Computed values

We ran RPBE//rev-vdW-DF2 on HCOOH* + Cl* → HCOO* + HCl* on Mo(110) (5.3 Cl/nm² precoverage) (surface cell area 1.12 nm²) (remark: an adsorbed state may be short-lived; the layer rearranges into a higher form than its reference, and a lower one may exist; only an estimate, as no saddle converged) and found that its reverse barrier referenced to the products adsorbed separately is 0.60 eV.